[r2SCAN+rVV10] α-cristobalite SiO₂(101) surface with 4.9 single silanol groups per nm², O atom (bonded to C and Al; accepting an H bond from O; one of 2 alike) of intact adsorbed Al(OiPr)3, coverage = 0.61/nm2: bond length O-C = 1.44 Å, bond length O-Al = 1.73 Å, hydrogen-bond length from H to its acceptor (accepted from O) = 1.79 Å, height above the adsorbate-free surface's top heavy atom = 1.3 Å